Calculated properties

According to HSE06 hybrid DFT, a film, in (001) orientation, of HfIn₂ (roughly 13 Å in thickness, outermost In sites occupied by Ga) has a workfunction of 3.86 eV.
According to HSE06 hybrid DFT, a neutral Ni-on-In antisite (9-fold site) in La3NiIn5 (space group P31m) (27-atom cell, from the pure elements) (remark: doubtful: it includes the strain energy of another functional's geometry) has a defect formation enthalpy ΔHf of 0.89 eV.